rev-vdW-DF2 run on β-Si3N4(0001) with NH2 and NH coverages of 6.0 and 6.0 nm⁻², band of the scissor of NH2 bonded to Si (mixed with the antisymmetric deformation of CH3 bonded to N; one mode per cell) at the reacting site after the step N-H* + SiMe2(NMe2)2 → N-SiMe(NMe2)2* + CH4, 1.5 nm² cell (remark: such values missed their lab check in r2SCAN+rVV10; the product may have lower forms) finished: harmonic vibrational wavenumber ν̃ = 1492 cm^-1
r2SCAN run on amorphous InGaZnO4, O atom (bonded to 1 In and 3 Zn; 2.46 Å from the defect) at interstitial H (charge -1; as H on metal; nearest metals Zn at 1.6 Å, Ga at 1.7 Å, Zn at 3.0 Å, Zn at 3.2 Å and Ga at 3.3 Å) (remark: not checked against measurements; a learned potential made the glass; usually not the lowest form at this charge; without the cell's charged background, about 0.2 eV higher per unit of positive charge; with the core hole its sign may differ) finished: initial-state ΔBE(O 1s) vs. the O mean in the defect-free film = -0.01 eV, initial-state contribution to the O 1s binding energy shift, referenced to the same atom with no defect present = -0.33 eV
PBEsol on HSE06+D3(BJ) geometries run on HfO2 (amorphous) on WS2 (monolayer), model's 20 Hf atoms bonded to six O in the amorphous HfO2 in a stack (remark: atoms' shifts narrowly missed their lab check; one small model of the interface; the frozen core made Hf's shifts 21% too large in test molecules) finished: site-averaged Hf 4f XPS binding energy shift from the mean peak position inside the amorphous HfO2 (initial-state approximation) = -0.14 eV, minimum Hf 4f binding-energy shift in the initial-state approximation, referenced to the mean line inside the amorphous HfO2 layer = -0.84 eV, upper end of the range of initial-state Hf 4f binding-energy shifts from the average line inside the a-HfO2 = 0.38 eV
rev-vdW-DF2 run on HI adsorbed on the Co/Si termination of CoSi(100) finished: change in zero-point energy upon adsorption = 0.04 eV, net adsorbate charge (Bader partitioning of the electron density) = 0.10 e, adsorption-induced work function change at a coverage of one adsorbate per 1.17 nm² = -0.42 eV, highest harmonic vibrational frequency of the adsorbate = 2020 cm^-1
PBEsol run on hydroxylated α-Al2O3(0001) slab bearing 15.3 bridging OH per square nanometer of surface, band of the bend of OH bonded to two Al (the 3rd highest in wavenumber of 3 such; one mode per cell) at the reacting site before the step O-H* + SiMe2(NMe2)2 → O-SiMe2(NMe2)* + HNMe2, 1.4 nm² cell (remark: such values missed their lab check in r2SCAN+rVV10; less sure, as it couples to atoms that were held) finished: harmonic vibrational wavenumber ν̃ = 738 cm^-1
RPBE//rev-vdW-DF2 run on reaction Rh(MeCp)(chd)* → Rh(MeCp)* + chd* on Rh(111), chd: 1,3-cyclohexadiene (remark: the saddle is mainly another motion than the bond's breaking; the reactant is unbound in this method, so this means little) finished: activation energy (Ea) relative to the adsorbed reactant state = 1.14 eV
r2SCAN run on hexagonal La2O3 (space group P-3m1, #164), O self-interstitial adjacent to Zr incorporated on the La sublattice, charge -1, C3 but nearly C3v symmetry, atom: the defect's O, with 1 Zr, 6 O and 3 La as neighbours finished: highest single-atom vibrational wavenumber with all other atoms frozen = 653 cm^-1, second-highest vibrational wavenumber from the single-atom partial Hessian (all other atoms frozen) = 287 cm^-1, Einstein wavenumber along the softest principal axis (all other atoms fixed) = 285 cm^-1
HSE06 run on alpha-quartz O2Si (space group P3221, #154), O self-interstitial adjacent to C incorporated on the Si sublattice, charge -1, spin 1/2, about C1 symmetry, nucleus: O with 1 C at 1.32 Å and 1 Si at 1.84 Å, part of the defect, 2.17 Å from the atom with the most spin (remark: this charge is never the stable one) finished: site-projected net spin of p character (PAW sphere) = 0.133 electrons
PBEsol at r2SCAN's lattice run on 4H-CSi, O interstitial adjacent to a Si-on-C antisite, 4H polytype, charge +2, C1 symmetry finished: average distance between the defect O atom and 3 neighboring Si atoms = 1.746 Å, 2nd shortest Si–O bond length at the defect = 1.769 Å
PBE0-D3(BJ)//ωB97X-D3(BJ) run on the gas-phase ligand exchange TaCl5 + SiH2I2 → TaCl4I + SiH2ClI (remark: not checked against measurements) finished: 298 K activation enthalpy for the singlet channel measured from the separated-reactant asymptote = 57.4 kJ mol⁻¹
scalar-relativistic MP2 run on an isolated pair of neutral Al and Ar atoms, lowest electronic state found, classical scattering by the repulsive part of the potential, by centre-of-mass energy (remark: not checked against measurements) finished: momentum-transport cross section for collisions at 100 eV = 3.28 Å², momentum-transport cross section for collisions at 300 eV = 1.67 Å², momentum-transport cross section for collisions at 1000 eV = 0.736 Å²
r2SCAN+rVV10 + transition-state theory with a kT/h prefactor run on near-interface oxygen vacancy in a-HfO2/a-In2O3, 2.0 Å into the amorphous HfO2 from interface 1, total charge 0, reaction: the O vacancy + H2 → 2 H on its cations (remark: one path at one site in one model; the H2 is bound to the site; a lower spin state wasn't relaxed; not checked against measurements) finished: log10(k_reverse [s⁻¹]) at 125 °C, incl. ZPE = -0.4, log10(k_reverse [s⁻¹]) at 400 °C, incl. ZPE = 5.2
scalar-relativistic Hartree-Fock run on an isolated pair of neutral Si and As atoms, lowest electronic state found, classical scattering by the repulsive part of the potential, by centre-of-mass energy (remark: not checked against measurements) finished: momentum-transport cross section for collisions at 100 eV = 3.36 Å², momentum-transport cross section for collisions at 300 eV = 1.91 Å², momentum-transport cross section for collisions at 1000 eV = 0.969 Å², momentum-transport cross section for collisions at 3000 eV = 0.448 Å²
rev-vdW-DF2 run on fragmentation of adsorbed CH2NH2 into CH2 and NH2 adspecies on Si-terminated TiSi2(111), Strukturbericht C54 finished: TS C···N distance (bond cleavage) = 1.98 Å, modulus of the imaginary harmonic frequency of the transition structure on a rigid slab = 480 cm^-1, total net Bader charge of the adsorbed species in the TS geometry = -1.05 e, ΔZPE‡ (forward) = -0.14 eV
HSE06-D3(BJ)//r2SCAN+rVV10 with a ωB97M-V cluster correction run on Si(111) slab whose topmost Si atoms each carry one H, reaction Si-H* + BCl3 → Si-BCl2* + HCl (ligand exchange on a hydrogen-ended surface), 1.15 nm² cell (remark: not checked against measurements) finished: adsorption energy prior to reaction (negative values indicate binding) = -0.31 eV, ΔE from infinitely separated reactants to infinitely separated products = 0.57 eV, E(adsorbed products before desorption) − E(separated reactants) = 0.40 eV, energy of desorption of the volatile reaction product = 0.17 eV
r2SCAN+rVV10 run on monolayer GaSe-type GaTe on a polar monolayer of α-In2Se3, 1×1 on 1×1 cells, the polar layer strained to fit, the polar layer's dipole away from GaSe-type GaTe, which lies on its sixfold side (remark: not checked against measurements) finished: valence band edge of GaSe-type GaTe relative to the vacuum below the polar layer = -4.388 eV, conduction band offset (GaSe-type GaTe's edge minus the polar layer's) = 1.484 eV, conduction band edge of GaSe-type GaTe relative to the vacuum below the polar layer = -2.608 eV
r2SCAN run on amorphous In-Ga-Zn oxide (In:Ga:Zn = 2:1:3), O atom (bonded to 2 Ga and 1 Zn; 3.14 Å from the defect) at interstitial H (charge +1; as a hydroxyl; nearest metals Zn at 2.3 Å, In at 2.3 Å, Zn at 2.4 Å, Ga at 2.7 Å and Zn at 3.0 Å) (remark: such values missed their lab check; a learned potential made the glass) finished: ¹⁷O quadrupolar coupling constant C_Q = 4.54 MHz, quadrupolar asymmetry parameter ηQ = 0.28
PBEsol run on CaF2-type NiSi2, Si-on-Ni antisite (remark: not checked against measurements) finished: Ω_rel = 9.0 Å³, strain derivative of the formation energy under tensile biaxial strain in the (001) plane = -52 meV/%, ∂E_form/∂ε for [100] uniaxial loading with free lateral relaxation, tensile strain positive = -15 meV/%
r2SCAN-D4//ωB97X-D3(BJ) run on vapor-phase conversion of Mo(CO)5 into MoH(CH3)(CO)5 via CH4 oxidative addition (remark: the same calculation in ωB97M-V missed its lab check on activation energies) finished: 298 K activation enthalpy for the singlet channel measured from the separated-reactant asymptote = 106.6 kJ mol⁻¹
HSE06 run on polar Pca2₁ phase of HfO2 with 9.38 cat.% Sc and 9.38 cat.% P, stress-free, one quasi-random Hf26Sc3P3O64 cell, single domain, axis 1 the long one and 3 along the polarization as counted from fluorite (remark: not checked against measurements; functionals disagree widely) finished: piezo coefficient d33 = 1.0 pm/V, piezoelectric strain coefficient d33,f of a laterally clamped film, along c = -1.27 pm/V
LDA on r2SCAN+rVV10 geometries run on a free-standing (001) film of 6 cation layers cut from polar orthorhombic (Pca21) ZrO2, polar axis c, 1×2 cell, with 1 × (F⁻ added on the positive face and O replaced by F on the negative face) per 53 Å² cell (remark: not checked against measurements) finished: energy of the parent bulk crystal relative to the bulk monoclinic (P21/c) phase = 40.1 meV per cation, E_vac(P+ face) − E_vac(P− face) = 0.41 eV
scalar-relativistic PBE0 run on free pair of neutral calcium and ruthenium atoms, lowest electronic state found, classical scattering by the repulsive part of the potential, by centre-of-mass energy (remark: not checked against measurements) finished: momentum-transport cross section for collisions at 100 eV = 3.74 Å², momentum-transport cross section for collisions at 300 eV = 2.38 Å², momentum-transport cross section for collisions at 1000 eV = 1.32 Å², momentum-transport cross section for collisions at 3000 eV = 0.654 Å²
PBE0-D3(BJ) on r2SCAN+rVV10 geometries run on amorphous hydrogenated silicon nitride (SiN:H) with 20 atomic percent hydrogen (simulation cell Si44N62H26), reaction Si-N + NH3 → Si-NH2 + H-N of one molecule with one Si-N bond, at one 1.79 Å bond picked for a low transition state and for a low product, with the attacked Si bonded to 1 H and 3 N, and the leaving N to 1 H and 2 Si at angles of 109° and 136° to the bond (remark: not checked against measurements; the glass is a bond-switching model; includes a lasting rearrangement of the glass) finished: energy of the pre-reaction complex relative to the gas-phase molecule and the bare glass = -0.54 eV
r2SCAN on r2SCAN+rVV10 geometries run on clean W(110) surface, intact adsorbed HfCp(NMe2)3, coverage 0.88 per nm² finished: Φ (with adsorbate) = 3.09 eV
a collision-limit estimate on ωB97M-V//PBE0-D3(BJ) run on gas-phase reaction SiI2 → SiI + I (remark: not checked against measurements) finished: upper-bound log10 k(p→∞) at 200 °C, with k in s⁻¹ = -13.6, upper-bound log10 k(p→∞) at 300 °C, with k in s⁻¹ = -8.5, upper-bound log10 k(p→∞) at 400 °C, with k in s⁻¹ = -4.9
rev-vdW-DF2 run on bare Ag(111) surface, ordered monolayer of the thiol C2H6S (R-SH → RS* + ½ H2, R = ethyl), 5.56 molecules per nm², 2 per cell (remark: not checked against measurements) finished: Φ_bare = 4.77 eV
ωB97M-V//ωB97X-D3(BJ) run on precursor complex in the gas-phase ligand metathesis of MoOCl3 with AlH(CH3)2 giving MoH(O)Cl2 and Al(CH3)2Cl, doublet (remark: not checked against measurements) finished: H_rel (298 K, separated reactants as zero) = -128.2 kJ mol⁻¹
optB88-vdW//rev-vdW-DF2 run on cyclic adsorbate cyclo[CH2CH2CH2CHCH] on a Mo(110) slab (remark: the same calculation in rev-vdW-DF2 missed its lab check) finished: adsorption energy (negative values indicate binding) = -1.73 eV, formation energy ΔEf with respect to gaseous CH4 and H2 = 3.07 eV
CCSD(T)//ωB97X-D3(BJ) run on gas-phase dissociation tBuI → CH3CICH3 + CH3, parent molecule: tert-butyl iodide (remark: not checked against measurements) finished: energy required to break the bond at T = 0 K = 3.72 eV
RPBE//r2SCAN+rVV10 run on bare Cu(111), reaction CH3S* → CH3* + S* at a full inhibitor layer of methanethiol (bound by MeSH → CH3S* + ½ H2; 6.1 per nm²), 1.48 nm² cell (remark: r2SCAN+rVV10 missed its lab check on layers' densities and losses) finished: energy barrier to reaction = 1.38 eV
ωB97M-V/SMD//B3LYP-D4 run on breaking of the Si-O bond of SiF2-O by H3PO4 under aqueous conditions in strained SiO2 modeled as the cyclic cluster SiF2O(SiH2O)2, 3 further explicit waters, etchant at 1 mol/L, associative path (remark: this method missed its lab check) finished: activation free energy at 25 °C (largest rise from the reactants or any earlier minimum) = 47.7 kJ mol⁻¹, log10 of the Eyring rate constant per bond (s⁻¹) at 25 °C and 1 M etchant = 4.4, decimal logarithm of the second-order Eyring rate coefficient per bond in dm³ mol⁻¹ s⁻¹ at 25 °C and infinite dilution = 4.4
ωB97M-V//ωB97X-D3(BJ) run on dissociation of gaseous Pt(OAc)2⁻ into Pt(OAc) and OAc⁻ (remark: not checked against measurements) finished: energy change on dissociation at 0 K = 2.96 eV